Task: estimate the DFT-PBEsol result for Hf3GaPb2B3 (P321).
Answer: enthalpy of formation -0.6 eV/atom

Task: estimate the DFT-r2SCAN result for CuAl3PN5 (P21).
Answer: enthalpy of formation -1.1 eV/atom

Q: What does DFT-r2SCAN give for CsSiAsTe (P-1)?
A: The enthalpy of formation is -0.5 eV/atom.

Task: estimate the DFT-r2SCAN result for ZnGa8Al3As12 (P-42m).
Answer: enthalpy of formation -0.5 eV/atom

Q: What does r²SCAN+rVV10 give for In4Nb3O6 (P21/m)?
A: The enthalpy of formation is -1.8 eV/atom.

Q: What does r²SCAN+rVV10 give for Al2GeSiS6 (Cc)?
A: The enthalpy of formation is -0.9 eV/atom.

Q: What does DFT-r2SCAN give for NaSr4GdYAl(BO3)6 (P1)?
A: The enthalpy of formation is -3.1 eV/atom.

Task: estimate the DFT-HSE06 result for Na3VCl6 (C2).
Answer: enthalpy of formation -1.8 eV/atom

Q: What does DFT-r2SCAN give for RbLa3Hf4Sb2Te2O24 (P1)?
A: The enthalpy of formation is -2.7 eV/atom.

Q: What does r²SCAN+rVV10 give for CuInTiS4 (P4122)?
A: The enthalpy of formation is -1.0 eV/atom.

Q: What does DFT-r2SCAN give for CuSc2GaO5 (P-6m2)?
A: The enthalpy of formation is -2.8 eV/atom.

Task: estimate the r²SCAN+rVV10 result for HgBe7Te8 (F-43m).
Answer: enthalpy of formation -0.4 eV/atom